Simulation summary

formula & case & theory & remark & ¹¹⁵In NQCC (C_Q) [MHz] & electric-field-gradient (EFG) asymmetry η \\
\hline
non-crystalline In-Zn oxide of metal composition In:Zn = 5:1 & In atom (with a share of the trapped electrons; neighbours O at 2.06, 2.13, 2.16 and 2.21 Å; nearest metal In at 3.02 Å; 2.19 Å from the defect) at an O vacancy (charge 0; the missing O was bonded to 3 In; nearest metals In at 1.8 Å, In at 1.9 Å, In at 2.2 Å, Zn at 3.4 Å and Zn at 3.5 Å) & r2SCAN & such values missed their lab check, which had only other elements; a learned potential made the glass; it may ionize in a larger cell; includes a lasting rearrangement of the glass & 324 & 0.46 \\